{"formula": "NbPdTi2", "sg": "P4/mmm", "case": "neutral V_{Nb} defect, 32-atom simulation cell", "xc": "r²SCAN+SOC", "density of states within about 0.4 eV of the Fermi energy [states/eV per atom]": 1.040}
{"formula": "CGe10Si", "sg": "Cm", "case": "neutral V_{Ge} defect (site 2 of 10), 36-atom simulation cell", "xc": "PBEsol", "remark": "doubtful: the average over energy may be far from the value at the Fermi level itself, and can even change the other way", "density of states within about 0.4 eV of the Fermi energy [states/eV per atom]": 0.203}
{"formula": "Hf6In2Ru", "sg": "P-62m", "case": "Zn_{In} defect, 1 in every 6 substituted", "xc": "HSE06", "density of states within about 0.4 eV of the Fermi energy [states/eV per atom]": 0.769}
{"formula": "Co12Nb2TaTi", "sg": "R3m", "case": "neutral Co_{Nb} defect (site 2 of 2), 48-atom simulation cell", "xc": "PBEsol", "density of states within about 0.4 eV of the Fermi energy [states/eV per atom]": 1.238, "spin polarisation of the electronic states near the Fermi level [%]": -2.95, "total spin moment ms of the cell [μ_B]": 6.863, "highest spin magnetic moment among all atomic sites [μ_B]": 1.776}
{"formula": "Ti2TaNbO8", "sg": "Immm", "xc": "PBEsol", "density of states within about 0.4 eV of the Fermi energy [states/eV per atom]": 0.527, "spin polarisation of the electronic states near the Fermi level [%]": 19.27, "highest spin magnetic moment among all atomic sites [μ_B]": 0.220}
{"formula": "Ag2Au6Cu2Mn", "sg": "C2/m", "xc": "vdW-DF2", "density of states within about 0.4 eV of the Fermi energy [states/eV per atom]": 0.319, "spin polarisation of the electronic states near the Fermi level [%]": -13.91, "highest spin magnetic moment among all atomic sites [μ_B]": 3.778}
{"formula": "C3Hf2Zr2", "sg": "P-1", "case": "neutral Zr_{Hf} defect, 28-atom simulation cell", "xc": "HSE06", "density of states within about 0.4 eV of the Fermi energy [states/eV per atom]": 0.267}
{"formula": "Ga3Ni", "sg": "P42/mnm", "xc": "r2SCAN", "density of states within about 0.4 eV of the Fermi energy [states/eV per atom]": 0.402}
{"formula": "Ti2Si", "sg": "I4/mcm", "xc": "r2SCAN", "density of states within about 0.4 eV of the Fermi energy [states/eV per atom]": 0.538}
{"formula": "Te5V", "case": "ultrathin sheet", "xc": "BEEF-vdW", "density of states within about 0.4 eV of the Fermi energy [states/eV per atom]": 0.344, "spin polarisation of the electronic states near the Fermi level [%]": 41.35, "highest spin magnetic moment among all atomic sites [μ_B]": 1.269}
{"formula": "GaPdRhTi", "sg": "I-4m2", "xc": "HSE12s", "remark": "doubtful: the average over energy may be far from the value at the Fermi level itself, and can even change the other way", "density of states within about 0.4 eV of the Fermi energy [states/eV per atom]": 0.215}
{"formula": "CsS2Yb", "sg": "P63/mmc", "case": "Cl_{S} defect, 1 in every 16 substituted", "xc": "HSE06", "density of states within about 0.4 eV of the Fermi energy [states/eV per atom]": 0.578}
{"formula": "CSc4Se3", "sg": "I4/mmm", "xc": "LDA", "density of states within about 0.4 eV of the Fermi energy [states/eV per atom]": 0.384}
{"formula": "GaMg3", "sg": "Pmmn", "xc": "HLE17", "remark": "doubtful", "density of states within about 0.4 eV of the Fermi energy [states/eV per atom]": 0.399}
{"formula": "Sn2Si5C6Ge", "sg": "P1", "xc": "r2SCAN", "density of states within about 0.4 eV of the Fermi energy [states/eV per atom]": 0.091}
{"formula": "2H-S2Ta", "sg": "P63/mmc", "xc": "HSE06", "density of states within about 0.4 eV of the Fermi energy [states/eV per atom]": 0.549}
{"formula": "Nb2Si2Ti", "sg": "P4/mbm", "case": "Ge_{Si} defect, 1 in every 12 substituted", "xc": "optB88-vdW", "density of states within about 0.4 eV of the Fermi energy [states/eV per atom]": 0.399}
{"formula": "HfMg3Pd4", "sg": "I4/mmm", "case": "neutral C_{i} defect, 32-atom simulation cell", "xc": "PBEsol", "density of states within about 0.4 eV of the Fermi energy [states/eV per atom]": 0.475}
{"formula": "Cu3Pt", "sg": "Pm-3m", "xc": "WC", "density of states within about 0.4 eV of the Fermi energy [states/eV per atom]": 0.516}
{"formula": "Cu2GePdSe4", "sg": "I-42m", "case": "P_{Se} defect, 1 in every 16 substituted", "xc": "r2SCAN", "density of states within about 0.4 eV of the Fermi energy [states/eV per atom]": 0.532}
{"formula": "CoSn2", "sg": "I4/mcm", "case": "Pt_{Sn} defect, 1 in every 16 substituted", "xc": "PBEsol", "density of states within about 0.4 eV of the Fermi energy [states/eV per atom]": 0.675}
{"formula": "VNi6In", "sg": "P4/mmm", "xc": "HISS", "remark": "doubtful: the average over energy may be far from the value at the Fermi level itself, and can even change the other way", "density of states within about 0.4 eV of the Fermi energy [states/eV per atom]": 0.246}
{"formula": "Al4Au3Ca2In", "sg": "P-4m2", "case": "neutral V_{Au} defect (4-fold site), 30-atom simulation cell", "xc": "r²SCAN+SOC", "density of states within about 0.4 eV of the Fermi energy [states/eV per atom]": 0.408}
{"formula": "Pd4Pt6Si5", "sg": "C2", "xc": "HSE06", "density of states within about 0.4 eV of the Fermi energy [states/eV per atom]": 0.256}